First-principles data

[G0W0@r²SCAN + r²SCAN+rVV10 relaxation energies] 3R-moly disulfide (R3m, #160), Cl_{S}, Wyckoff 3a site, 3-fold coordinated by Mo, mean neighbour distance 2.40 Å (remark: not converged with the cell's size; not checked against measurements): (+/0) defect level above the top of the valence band = 0.87 eV
[HSE06] Cu2O (Pn-3m), Mo on Cu's site (remark: spin-orbit coupling matters here, and is left out; less sure for a partly filled d or f shell): (2+/+) defect level above the top of the valence band = 0.55 eV, (2+/+) defect level below the bottom of the conduction band = 1.48 eV, (+/0) defect level above the top of the valence band = 0.89 eV, (+/0) defect level below the bottom of the conduction band = 1.15 eV, (0/-) defect level above the top of the valence band = 1.69 eV, (0/-) defect level below the bottom of the conduction band = 0.35 eV
[r²SCAN with HSE06 band edges + a hydrogenic model with r²SCAN's band mass] bixbyite diindium trioxide, B_{i} (remark: a lower state may be missing; the host's gap may be too narrow): (2+/+) defect level above the top of the valence band = 2.50 eV, (2+/+) defect level below the bottom of the conduction band = 0.10 eV, (+/0) defect level above the top of the valence band = 2.58 eV, (+/0) defect level below the bottom of the conduction band = 0.03 eV
[rev-vdW-DF2] free-standing 2H-WSe2 monolayer with an adsorbed Al atom (remark: such values missed their lab check): (+/0) defect level above the top of the valence band = 1.09 eV, (+/0) defect level below the bottom of the conduction band = 0.51 eV, charge-state transition energy E(+1/0) on the absolute vacuum scale = -4.22 eV, (0/-) defect level above the top of the valence band = 1.80 eV, (0/-) defect level below the bottom of the conduction band = -0.20 eV, charge-state transition energy E(0/-1) on the absolute vacuum scale = -3.51 eV
[HISS] 4H-carborundum, Ag_{Si}, Si(h) site, total magnetization 2 μ_B (q = -1) and 1 μ_B (q = -2) (remark: the spin is unsure; this method missed its lab check): (-/2-) defect level above the top of the valence band = 2.29 eV, (-/2-) defect level below the bottom of the conduction band = 1.39 eV
[r2SCAN] monoclinic HfO2 (P21/c), Rh on Hf's site, in its lowest form at each charge (remark: the spin is unsure; not checked against measurements): (+/0) defect level above the top of the valence band = 0.55 eV, pressure coefficient of ε(+1/0) − EV = 17 meV/GPa, pressure coefficient of the energy separation from the (+1/0) level up to the CBM = -11 meV/GPa
[DD-RSH-CAM] α-trisilicon tetranitride, Ta_{i} (remark: a lower state may be missing; spin-orbit coupling matters here, and is left out; less sure for a partly filled d or f shell; this method missed its lab check): (3+/2+) defect level above the top of the valence band = 2.71 eV, (3+/2+) defect level below the bottom of the conduction band = 4.54 eV, (2+/+) defect level above the top of the valence band = 3.42 eV, (2+/+) defect level below the bottom of the conduction band = 3.83 eV, (+/-) defect level above the top of the valence band = 5.41 eV, (+/-) defect level below the bottom of the conduction band = 1.84 eV
[r2SCAN] zinc-blende SiGe (F-43m), N on Si's site, an ordered alloy, net spin 1 μB at charge 0 and 0 μB at charge -1, in a metastable form at charge -1 (remark: the same atoms are lower as another defect; this method missed its lab check): (0/-) defect level above the top of the valence band = 0.59 eV, (0/-) defect level below the bottom of the conduction band = 0.18 eV
[r²SCAN with HSE06 band edges] sphalerite zinc monoselenide, Fe_{i} (remark: a lower state may be missing; less sure for a partly filled d or f shell; the host's gap may be too narrow): (2+/+) defect level above the top of the valence band = 0.95 eV, (2+/+) defect level below the bottom of the conduction band = 1.47 eV, (+/0) defect level above the top of the valence band = 2.38 eV, (+/0) defect level below the bottom of the conduction band = 0.04 eV
[DD-RSH-CAM] ordered In0.125Al0.875N (Cm, #8), Gd_{In}, ordered phase of the alloy (remark: 4f levels left out): (+/0) defect level above the top of the valence band = 0.96 eV, (+/0) defect level below the bottom of the conduction band = 4.27 eV
[HSE06] substitutional Zn on the Sn site in a freestanding puckered SnS monolayer (remark: the defect holds the carrier little better than the perfect sheet does; an unsure charge correction; such values missed their lab check): (2+/0) defect level above the top of the valence band = 0.10 eV, (2+/0) defect level below the bottom of the conduction band = 2.13 eV, charge-state transition energy E(+2/0) on the absolute vacuum scale = -5.11 eV
[r²SCAN+rVV10] Zr substituting for Mo adjacent to V_Se in free-standing monolayer 2H-MoSe2 (remark: such values missed their lab check): (+/0) defect level above the top of the valence band = -0.19 eV, (+/0) defect level below the bottom of the conduction band = 1.76 eV, charge-state transition energy E(+1/0) on the absolute vacuum scale = -5.77 eV, (0/-) defect level above the top of the valence band = 0.61 eV, (0/-) defect level below the bottom of the conduction band = 0.96 eV, charge-state transition energy E(0/-1) on the absolute vacuum scale = -4.97 eV